DFT results

Compound & Space group & Theory & Remark & Pb₂SeBr₂–Pb₂SBr₂ mixing energy (R3̄m endmembers as reference) [meV atom⁻¹] \\
\hline
monoclinic Br₆Pb₆S₂Se & C2/m & HSE06 & doubtful: it includes the strain energy of another functional's geometry & 1.630 \\
monoclinic Br₆Pb₆SSe₂ & C2/m & r²SCANh & doubtful: it includes the strain energy of another functional's geometry & 1.512 \\